Computed values

At the rVV10 level, NbPtS2Se2 in P-3m1, no. 164 shows an elastic stiffness coefficient c33 of 40.84 GPa, an elastic stiffness coefficient c44 of 13.32 GPa and a Poisson's ratio ν_H in the Hill approximation of 0.272. At the DFT (PBEsol) level, Ba2Zn2SiGe in P-6m2, no. 187 shows an elastic stiffness coefficient c33 of 71.99 GPa, an elastic stiffness coefficient c44 of 30.88 GPa, an unscreened plasma energy averaged over polarisation directions of 2.221 eV, a bare in-plane plasma frequency ω_p,ab of 2.552 eV, an ω_p ∥ c of 1.332 eV and a mean ρ_0 × λ over crystal directions of 45.73 10⁻¹⁶ Ω m². At the DFT (PBEsol) level, RhNiCuAl3 in P4mm, no. 99 shows an elastic stiffness coefficient c33 of 243.0 GPa, an elastic stiffness coefficient c44 of 114.5 GPa, a Poisson's ratio ν_H in the Hill approximation of 0.290, a polycrystalline P-wave velocity of 6.437 km/s, an aggregate shear-wave velocity V_S of 3.503 km/s and a θ_D^el of 500.1 K. According to DFT (PBEsol), Mg3Mn2HgS6 in P3m1, no. 156 (remark: not the ground state) has an elastic stiffness coefficient c33 of 82.77 GPa, an elastic stiffness coefficient c44 of 14.60 GPa, a largest on-site spin moment of 4.250 μB, a Poisson's ratio ν_H in the Hill approximation of 0.380, a polycrystalline P-wave velocity of 4.814 km/s and an aggregate shear-wave velocity V_S of 2.119 km/s. At the rVV10 level, Al4Se3SCl4 in P3m1, no. 156 shows an elastic stiffness coefficient c33 of 33.99 GPa, an elastic stiffness coefficient c44 of 5.44 GPa, a max. Γ phonon freq. (computed cell) of 543.1 cm-1, a ΔH_mix relative to AlSCl (P3m1) and AlSeCl (P3m1) of 2.222 meV per atom and a Poisson's ratio ν_H in the Hill approximation of 0.281. At the DFT (PBEsol) level, Cs2TeCl4Br2 in I4/mmm, no. 139 shows an elastic stiffness coefficient c33 of 16.43 GPa, an elastic stiffness coefficient c44 of 7.27 GPa, a Poisson's ratio ν_H in the Hill approximation of 0.262, a polycrystalline P-wave velocity of 2.221 km/s, an aggregate shear-wave velocity V_S of 1.261 km/s and a θ_D^el of 130.0 K. At the HSE06 hybrid DFT level, Ti4IrCu in P4/mmm, no. 123 shows an elastic stiffness coefficient c33 of 190.1 GPa, an elastic stiffness coefficient c44 of 99.82 GPa, a Poisson's ratio ν_H in the Hill approximation of 0.281, a polycrystalline P-wave velocity of 5.769 km/s, an aggregate shear-wave velocity V_S of 3.183 km/s and a θ_D^el of 425.1 K. At the DFT (PBEsol) level, VTaC2 in P4mm shows an elastic stiffness coefficient c33 of 635.7 GPa, an elastic stiffness coefficient c44 of 178.0 GPa, a Poisson's ratio ν_H in the Hill approximation of 0.226, a polycrystalline P-wave velocity of 7.580 km/s, an aggregate shear-wave velocity V_S of 4.509 km/s and a θ_D^el of 689.7 K. At the HSE06 hybrid DFT level, YScIn2N4 in P4/mmm, no. 123 shows an elastic stiffness coefficient c33 of 313.1 GPa, an elastic stiffness coefficient c44 of 134.9 GPa, a Poisson's ratio ν_H in the Hill approximation of 0.232, a polycrystalline P-wave velocity of 7.168 km/s, an aggregate shear-wave velocity V_S of 4.235 km/s and a θ_D^el of 597.3 K. At the DFT (PBEsol) level, LaScNi2Sn2 in P-3m1, no. 164 shows an elastic stiffness coefficient c33 of 135.1 GPa, an elastic stiffness coefficient c44 of 49.57 GPa, a Poisson's ratio ν_H in the Hill approximation of 0.284, a polycrystalline P-wave velocity of 4.667 km/s, an aggregate shear-wave velocity V_S of 2.561 km/s and a θ_D^el of 311.6 K. According to HSE06 hybrid DFT, TaRu2 in P63/mmc, no. 194 has an elastic stiffness coefficient c33 of 539.0 GPa, an elastic stiffness coefficient c44 of 73.48 GPa, a Poisson's ratio ν_H in the Hill approximation of 0.407, a polycrystalline P-wave velocity of 5.043 km/s, an aggregate shear-wave velocity V_S of 1.992 km/s and a θ_D^el of 273.8 K. According to rVV10, TiMo3S4Te4 in P3m1, no. 156 has an elastic stiffness coefficient c33 of 51.63 GPa, an elastic stiffness coefficient c44 of 10.27 GPa and a Poisson's ratio ν_H in the Hill approximation of 0.296. At the DFT (PBEsol) level, AgCu6Ge in P-6m2 shows an elastic stiffness coefficient c33 of 245.6 GPa, an elastic stiffness coefficient c44 of 38.55 GPa, a Poisson's ratio ν_H in the Hill approximation of 0.360, a polycrystalline P-wave velocity of 4.766 km/s, an aggregate shear-wave velocity V_S of 2.228 km/s and a θ_D^el of 322.2 K. According to DFT (PBEsol), Ti4GaIn in P-6m2, no. 187 has an elastic stiffness coefficient c33 of 233.3 GPa, an elastic stiffness coefficient c44 of 59.16 GPa, a Poisson's ratio ν_H in the Hill approximation of 0.289, a polycrystalline P-wave velocity of 5.711 km/s, an aggregate shear-wave velocity V_S of 3.112 km/s and a θ_D^el of 403.8 K. At the HSE06 hybrid DFT level, KLaBaF6 in P3, no. 143 shows an elastic stiffness coefficient c33 of 87.66 GPa, an elastic stiffness coefficient c44 of 27.16 GPa, a Poisson's ratio ν_H in the Hill approximation of 0.262, a polycrystalline P-wave velocity of 4.291 km/s, an aggregate shear-wave velocity V_S of 2.437 km/s and a θ_D^el of 315.8 K. According to DFT (PBEsol), HfZr3Pt2 in P4mm has an elastic stiffness coefficient c33 of 179.0 GPa, an elastic stiffness coefficient c44 of 78.46 GPa, a Poisson's ratio ν_H in the Hill approximation of 0.323, a polycrystalline P-wave velocity of 4.413 km/s, an aggregate shear-wave velocity V_S of 2.256 km/s and a θ_D^el of 280.8 K. At the DFT (PBEsol) level, CaCoPH in R-3m, no. 166 shows an elastic stiffness coefficient c33 of 160.2 GPa, an elastic stiffness coefficient c44 of 42.28 GPa, a Poisson's ratio ν_H in the Hill approximation of 0.353, a polycrystalline P-wave velocity of 5.876 km/s, an aggregate shear-wave velocity V_S of 2.801 km/s and a θ_D^el of 389.0 K. According to DFT (PBEsol), V2Pt3Zn in P4/mmm, no. 123 has an elastic stiffness coefficient c33 of 356.8 GPa, an elastic stiffness coefficient c44 of 126.0 GPa, a Poisson's ratio ν_H in the Hill approximation of 0.284, a polycrystalline P-wave velocity of 5.163 km/s, an aggregate shear-wave velocity V_S of 2.834 km/s and a θ_D^el of 391.6 K. At the DFT (PBEsol) level, HfNbWC2 in R3m, no. 160 shows an elastic stiffness coefficient c33 of 481.1 GPa, an elastic stiffness coefficient c44 of 143.7 GPa, an unscreened plasma energy averaged over polarisation directions of 4.283 eV, a bare in-plane plasma frequency ω_p,ab of 4.189 eV, an ω_p ∥ c of 4.466 eV and a mean ρ_0 × λ over crystal directions of 16.06 10⁻¹⁶ Ω m². At the DFT (PBEsol) level, PbGe3 in I-42d, no. 122 shows an elastic stiffness coefficient c33 of 79.13 GPa, an elastic stiffness coefficient c44 of 36.46 GPa, a Poisson's ratio ν_H in the Hill approximation of 0.265, a polycrystalline P-wave velocity of 3.715 km/s, an aggregate shear-wave velocity V_S of 2.102 km/s and a θ_D^el of 232.4 K. At the DFT (PBEsol) level, LaY2In3 in P4/mmm, no. 123 shows an elastic stiffness coefficient c33 of 77.13 GPa, an elastic stiffness coefficient c44 of 48.36 GPa and a Poisson's ratio ν_H in the Hill approximation of 0.314. At the DFT (PBEsol) level, ZnRh2Pt in I4/mmm, no. 139 shows an elastic stiffness coefficient c33 of 330.9 GPa, an elastic stiffness coefficient c44 of 140.4 GPa, an unscreened plasma energy averaged over polarisation directions of 3.088 eV, a bare in-plane plasma frequency ω_p,ab of 3.126 eV, an ω_p ∥ c of 3.010 eV and a mean ρ_0 × λ over crystal directions of 14.60 10⁻¹⁶ Ω m². According to rVV10, SnZr3STe7 in P3m1 has an elastic stiffness coefficient c33 of 34.70 GPa, an elastic stiffness coefficient c44 of 7.97 GPa and a Poisson's ratio ν_H in the Hill approximation of 0.293. At the DFT (PBEsol) level, CsAgS in P4/nmm shows an elastic stiffness coefficient c33 of 27.28 GPa, an elastic stiffness coefficient c44 of 12.73 GPa, a Poisson's ratio ν_H in the Hill approximation of 0.265, a polycrystalline P-wave velocity of 2.708 km/s, an aggregate shear-wave velocity V_S of 1.530 km/s and a θ_D^el of 169.9 K. According to HSE06 hybrid DFT, CsClF6 in R-3m, no. 166 has an elastic stiffness coefficient c33 of 15.87 GPa, an elastic stiffness coefficient c44 of 4.54 GPa, a Poisson's ratio ν_H in the Hill approximation of 0.312, a polycrystalline P-wave velocity of 2.186 km/s, an aggregate shear-wave velocity V_S of 1.142 km/s and a θ_D^el of 142.0 K. According to DFT (PBEsol), Sr4Zn in I4/mmm has an elastic stiffness coefficient c33 of 27.72 GPa, an elastic stiffness coefficient c44 of 12.73 GPa, a Poisson's ratio ν_H in the Hill approximation of 0.224, a polycrystalline P-wave velocity of 3.100 km/s, an aggregate shear-wave velocity V_S of 1.849 km/s and a θ_D^el of 175.6 K. At the DFT (PBEsol) level, Ga4AlAsSb4 in R3m, no. 160 shows an elastic stiffness coefficient c33 of 110.2 GPa, an elastic stiffness coefficient c44 of 28.26 GPa, a Poisson's ratio ν_H in the Hill approximation of 0.259, an empirical Vickers hardness estimate of 4.725 GPa, a polycrystalline P-wave velocity of 4.285 km/s and an aggregate shear-wave velocity V_S of 2.444 km/s. At the DFT-LDA level, Al2SnSe in I-42d shows an elastic stiffness coefficient c33 of 81.00 GPa, an elastic stiffness coefficient c44 of 35.20 GPa, a Poisson's ratio ν_H in the Hill approximation of 0.281, a polycrystalline P-wave velocity of 4.739 km/s, an aggregate shear-wave velocity V_S of 2.617 km/s and a θ_D^el of 293.7 K. At the DFT (PBEsol) level, CsCaSbCl6 in P312, no. 149 shows an elastic stiffness coefficient c33 of 12.45 GPa, an elastic stiffness coefficient c44 of 5.62 GPa, a Poisson's ratio ν_H in the Hill approximation of 0.348, a polycrystalline P-wave velocity of 2.679 km/s, an aggregate shear-wave velocity V_S of 1.292 km/s and a θ_D^el of 131.2 K. At the DFT (PBEsol) level, Zr6AlN in R-3, no. 148 shows an elastic stiffness coefficient c33 of 208.4 GPa, an elastic stiffness coefficient c44 of 37.05 GPa, a Poisson's ratio ν_H in the Hill approximation of 0.342, a polycrystalline P-wave velocity of 5.157 km/s, an aggregate shear-wave velocity V_S of 2.529 km/s and a θ_D^el of 315.1 K. According to HISS, SrAgO2 in P4/mmm has an elastic stiffness coefficient c33 of 150.1 GPa, an elastic stiffness coefficient c44 of 27.55 GPa, a Poisson's ratio ν_H in the Hill approximation of 0.285, a polycrystalline P-wave velocity of 5.341 km/s, an aggregate shear-wave velocity V_S of 2.927 km/s and a θ_D^el of 397.2 K. According to HSE06 hybrid DFT, PtPbAsO6 in P312, no. 149 has an elastic stiffness coefficient c33 of 139.2 GPa, an elastic stiffness coefficient c44 of 57.97 GPa, a Poisson's ratio ν_H in the Hill approximation of 0.288, a polycrystalline P-wave velocity of 5.087 km/s, an aggregate shear-wave velocity V_S of 2.775 km/s and a θ_D^el of 399.4 K.